Computed values

PET-OMat-S (machine-learned potential) gives the (110) face of La4YIn5 [P4/mmm, no. 123] (10.8 Å film) an E_surf of 0.7 J/m^2.
PET-OMat-S (machine-learned potential) gives the (001) surface of VMo2 [I4/mmm] (9.2 Å film) an E_surf of 3.4 J/m^2.
PET-OMAD-S (machine-learned potential) predicts that the (001) surface of YScIr [Pnma] (12.8 Å film) has an E_surf of 1.2 J/m^2.
SevenNet-0 (machine-learned potential) gives the (11-20) face of Au3Zn [P-6m2, no. 187] (8.7 Å film) an E_surf of 0.7 J/m^2.
HISS predicts that the (010) surface of Ag5In2Sn2 [P-1] (15.2 Å film) (remark: doubtful: it includes the strain energy of another functional's geometry) has an E_surf of 0.5 J/m^2.
LDA gives the (010) face of Ca3Ga2Ge2 [Immm, no. 71] (8.9 Å film) (remark: doubtful: it includes the strain energy of another functional's geometry) an E_surf of 1.1 J/m^2.
r2SCAN gives the (110) face of Mn2CoAl [P4mm, no. 99] (8.0 Å film) an E_surf of 1.7 J/m^2.
PET-OMAD-S (machine-learned potential) gives the (100) face of Pd4AuSn [C2/m, no. 12] (12.5 Å film) an E_surf of 1.6 J/m^2.
LDA gives the (11-20) face of Ru5Pt [P-6m2, no. 187] (4.1 Å film) (remark: doubtful: it includes the strain energy of another functional's geometry) an E_surf of 3.7 J/m^2.
PET-OMAD-S (machine-learned potential) gives the (110) face of CaHf4Zn5 [P4/mmm, no. 123] (9.4 Å film) an E_surf of 1.5 J/m^2.
rev-vdW-DF2 predicts that the (100) face of SrAg2GaSi [I4mm, no. 107] (4.4 Å film) (remark: doubtful: it includes the strain energy of another functional's geometry) has an E_surf of 1.0 J/m^2.
PBEsol predicts that the (111) face of Cs2CeCl6 [Fm-3m, no. 225] (12.2 Å film) has an E_surf of 0.0 J/m^2.